DFT results

1. LaScCu2 (space group P4/mmm): DFT-LDA density of states within about 0.2 eV of the Fermi level 0.898 states/eV per atom, mean Fermi velocity 3.849 10⁵ m/s
2. Sc2PN (space group P4/mmm, tetragonal), at 1.5 GPa: HSE12 density of states within about 0.2 eV of the Fermi level 0.029 states/eV per atom
3. Zr2NbAg (space group P4/mmm): r²SCAN density of states within about 0.2 eV of the Fermi level 0.993 states/eV per atom, mean Fermi velocity 3.586 10⁵ m/s, Drude plasma energy (mean over directions) 4.763 eV, Drude plasma energy (in the basal plane) 4.921 eV, Drude plasma energy (along c) 4.430 eV, resistivity times mean free path, ρλ (mean over directions) 9.621 10⁻¹⁶ Ω m²
4. MoTa2W3 (space group P-3m1): rev-vdW-DF2 density of states within about 0.2 eV of the Fermi level 0.448 states/eV per atom
5. WNbMoAl (space group P4mm, tetragonal): HSE density of states within about 0.2 eV of the Fermi level 0.529 states/eV per atom
6. MgScPt (space group I4mm, tetragonal), on the lattice of MgScNi: optPBE-vdW density of states within about 0.2 eV of the Fermi level 0.610 states/eV per atom, mean Fermi velocity 4.708 10⁵ m/s, Drude plasma energy (mean over directions) 4.890 eV, Drude plasma energy (in the basal plane) 4.697 eV, Drude plasma energy (along c) 5.253 eV, resistivity times mean free path, ρλ (mean over directions) 11.75 10⁻¹⁶ Ω m²
7. MoCu (space group P4/mmm, tetragonal), on the lattice of MoIr: v2-sregTM density of states within about 0.2 eV of the Fermi level 0.877 states/eV per atom, mean Fermi velocity 4.619 10⁵ m/s
8. Nb (space group Im-3m), +1.5% uniaxial strain along [001]: HSE density of states within about 0.2 eV of the Fermi level 1.253 states/eV per atom, mean Fermi velocity 6.691 10⁵ m/s
9. MgZrZn (space group P4/nmm, tetragonal): HISS density of states within about 0.2 eV of the Fermi level 0.450 states/eV per atom
10. YNiAs (space group P63mc, hexagonal), on the lattice of YPdAs: GGA-PBEsol density of states within about 0.2 eV of the Fermi level 0.429 states/eV per atom
11. HfCoGe (space group P4/nmm, tetragonal): r²SCAN density of states within about 0.2 eV of the Fermi level 0.718 states/eV per atom
12. HfPtAuCu (space group I-4m2, tetragonal): GGA-PBEsol density of states within about 0.2 eV of the Fermi level 0.559 states/eV per atom, mean Fermi velocity 2.245 10⁵ m/s, shear modulus (Hill average) 46.28 GPa, Young's modulus (Hill average) 128.6 GPa, elastic constant C11 220.5 GPa, elastic constant C12 172.9 GPa